Simulation summary

* Ta2C in P-3m1, F trapped at a vacancy of C, F next to 6 Ta: PBEsol on rescaled r2SCAN geometries (remark: not checked against measurements) binding energy of interstitial F to the vacancy (positive if they attract, without zero-point energy) 1.16 eV, binding energy of interstitial F to the vacancy (positive if they attract, with zero-point energy from r2SCAN) 1.22 eV
* trigonal Ni2Al3 intermetallic in P-3m1, V_Ni–F complex, F coordinated by 2 Al: DFT (r2SCAN) (remark: not checked against measurements) binding energy of interstitial F to the vacancy (positive if they attract, without zero-point energy) 1.07 eV, binding energy of interstitial F to the vacancy (positive if they attract, with zero-point energy) 1.08 eV
* V in Im-3m, F trapped at a vacancy, F next to 5 V: PBEsol on rescaled r2SCAN geometries (remark: not checked against measurements; run without spin, though r2SCAN would give the crystal moments) binding energy of interstitial F to the vacancy (positive if they attract, without zero-point energy) 1.45 eV, binding energy of interstitial F to the vacancy (positive if they attract, with zero-point energy from r2SCAN) 1.46 eV